{"formula": "vacuum-separated HfO2 (111) slab containing 5 cation layers and constructed from the monoclinic structure (space group P21/c)", "case": "with 3 H2O taken up on each face per 49 Å² cell", "xc": "r²SCAN+rVV10", "remark": "not checked against measurements", "surface stress along the 7.26 Å cell edge (tensile positive) [N/m]": 1.88, "transverse surface stress (90° to the 7.26 Å cell axis, tensile > 0) [N/m]": -0.26, "surface shear stress magnitude along the 7.26 Å cell vector [N/m]": 0.65}